MgScGa intermetallic (space group P-62m), (10-10) face, 12.0 Å thick film / SG4 / density of states within about 0.2 eV of the Fermi level 0.710 states/eV per atom